Formula & Space group & System & Functional & Defect formation energy [eV] \\
\hline
orthorhombic Sc$_4$Bi$_3$Te & Cmmm & neutral vacant tellurium site ($\mathrm{Va_{Te}}$), Te-rich & r²SCAN+rVV10 & 4.21 \\